B2 NaH was studied in DFT (r2SCAN), where its electrons per atom (filled shells, H 1s) equals 1.6 and its band centre from the valence band top (filled shells, H 1s) equals -2.84 eV.
Ti₆C₂O₃N in C2/m was studied in DFT (r2SCAN), where its electrons per atom (filled shells, Ti 3d) equals 2.6, its band centre from the Fermi level (filled shells, Ti 3d) equals -3.62 eV, its electrons per atom (filled shells, C 2p) equals 3.4, its band centre from the Fermi level (filled shells, C 2p) equals -4.30 eV, its electrons per atom (filled shells, O 2p) equals 5.0 and its band centre from the Fermi level (filled shells, O 2p) equals -6.85 eV.
Within DFT (r2SCAN), La12Ni6Ag in Im-3 is found to have an electrons per atom (filled shells, Ag 4d) of 9.8 and a band centre from the Fermi level (filled shells, Ag 4d) of -4.57 eV.
Zr3SiC2 in P63/mmc was studied in DFT (r2SCAN), where its electrons per atom (filled shells, Zr 4d) equals 2.9, its electrons per atom (filled shells, Si 3p) equals 2.8, its band centre from the Fermi level (filled shells, Si 3p) equals -2.66 eV, its electrons per atom (filled shells, C 2p) equals 3.3 and its band centre from the Fermi level (filled shells, C 2p) equals -3.13 eV.